Calculated properties

rutile SnO₂ (P4₂/mnm, #136), O-site C (C_O), charge -1, spin 1/2, about C2v symmetry, nucleus: Sn with 6 O at 2.03 to 2.07 Å, 4.85 Å from the atom with the most spin, mean of 4 alike by HSE06 (remark: rough, as it's sensitive to the k-mesh; the isotropic part lacks core polarization) -> tin-119 hyperfine tensor eigenvalue with the smallest absolute value -22.4 MHz, intermediate-magnitude principal value of the ¹¹⁹Sn hyperfine tensor -22.6 MHz, principal ¹¹⁹Sn hyperfine coupling constant of largest magnitude -27.2 MHz
α-quartz SiO2 (P3221), N on O's site next to Sn on Si's site, charge 0, spin 1/2, about C1 symmetry, nucleus: Sn with 3 O at 1.91 to 1.92 Å and 1 N at 1.99 Å, part of the defect, 1.99 Å from the atom with the most spin by HSE06 (remark: the isotropic part lacks core polarization) -> tin-119 hyperfine tensor eigenvalue with the smallest absolute value 480 MHz, intermediate-magnitude principal value of the ¹¹⁹Sn hyperfine tensor 509 MHz, principal ¹¹⁹Sn hyperfine coupling constant of largest magnitude 532 MHz
monoclinic ZnGaInO₄ (P2/m, #10), O–Sn complex (Oᵢ–Sn_Ga), Ga and Zn ordered in rows, charge 0, spin 1/2, about C1 symmetry, nucleus: Sn with 6 O at 2.00 to 2.21 Å, part of the defect, 3.9 Å from the atom with the most spin by HSE06 (remark: this charge is never the stable one; the isotropic part lacks core polarization) -> tin-119 hyperfine tensor eigenvalue with the smallest absolute value 117 MHz, intermediate-magnitude principal value of the ¹¹⁹Sn hyperfine tensor 129 MHz, principal ¹¹⁹Sn hyperfine coupling constant of largest magnitude 131 MHz